Calculated properties

According to transition-state theory on optB88-vdW//r2SCAN+rVV10, (cyclopentadienyl)tris(dimethylamido)hafnium adsorbed on a full inhibitor layer of 1,2,4-triazole (bound by triazole + OH* → C2H2N3* + H2O; 4.2 per nm²) on a-HfO₂ slab with 6.7 surface OH per nm² (at a gas pressure of 10 Pa, in a 1.19 nm² simulation cell) (remark: not checked against measurements; one patch of a glass that a learned potential made; with estimated vibrations) has a log10 of the equilibrium fractional coverage by the intact molecule at 250 °C, ignoring reactions of -9.4.

At the transition-state theory on HSE06-D3(BJ)//r2SCAN+rVV10 level, trimethylgallium adsorbed on a full inhibitor layer of (dimethylamino)trimethylsilane (bound by SiMe3(NMe2) + H* → SiC3H9* + C2H7N; 2.8 per nm²), less one molecule per cell, on a-SiO₂ slab with 4.1 surface OH per nm² (at a gas pressure of 10 Pa, in a 1.45 nm² simulation cell) (remark: not checked against measurements; one patch of a glass that a learned potential made; the slab has a lower form; with estimated vibrations) shows a log10 of the equilibrium fractional coverage by the intact molecule at 250 °C, ignoring reactions of -9.0.